{"formula": "In3GaAl4As8", "sg": "P-42m, No. 111", "xc": "r2SCAN", "average volume per atom [Å³ per atom]": 24.8}
{"formula": "WNi3P5", "sg": "C2/m, No. 12", "xc": "r2SCAN+rVV10", "average volume per atom [Å³ per atom]": 13.6}
{"formula": "Ni2ZnAs2", "sg": "P3m1, No. 156", "xc": "r2SCAN+rVV10", "average volume per atom [Å³ per atom]": 14.2}
{"formula": "MgZnScAlS5", "sg": "P3m1, No. 156", "xc": "optB86b-vdW", "average volume per atom [Å³ per atom]": 20.3}
{"formula": "PtAu2CrO6", "sg": "Pn-3, No. 201", "xc": "r2SCAN+U", "average volume per atom [Å³ per atom]": 10.9}
{"formula": "Ni2Bi", "sg": "Pmma, No. 51", "xc": "r2SCAN+rVV10", "average volume per atom [Å³ per atom]": 19.3}
{"formula": "SrCu2Sn2Bi4", "sg": "P4/mmm, No. 123", "xc": "r2SCAN", "average volume per atom [Å³ per atom]": 28.2}
{"formula": "ZrMoO4", "sg": "P2_1/c, No. 14", "xc": "r2SCAN", "average volume per atom [Å³ per atom]": 11.6}